When orthorhombic Li3TcO4 [Cmmm] is calculated with r2SCAN, the E_form is -1.96 eV per atom.

When tetragonal NaAlSiS4 [I-4] is calculated with PBEsol, harmonic, the lowest zone-centre optic phonon wavenumber calculated with PBEsol (negative when imaginary) is 82 cm⁻¹, the highest Γ-point phonon frequency without LO-TO splitting (PBEsol) is 524 cm⁻¹, the PBEsol-calculated frequency of the lowest-lying cell-doubling phonon (negative for an unstable mode) is 12 cm⁻¹, the most negative phonon frequency (PBEsol, 0 if no imaginary modes) is 0 cm⁻¹, the highest phonon frequency calculated with PBEsol is 569 cm⁻¹ and the average phonon wavenumber in GGA-PBEsol is 260 cm⁻¹.

We ran r2SCAN+U on monoclinic CuMnF4 [P2_1/c] and found that its average volume per atom is 12.3 Å³ per atom.

We ran r2SCAN on Cs2AuRhO4 [Amm2] and found that its E_form is -0.97 eV per atom.